{"formula": "Hg2Zn6SeS7", "sg": "Pm", "case": "far pair", "xc": "MACE-MPA-0 (machine-learned potential)", "pair interaction energy (negative = attractive) [eV]": -0.024}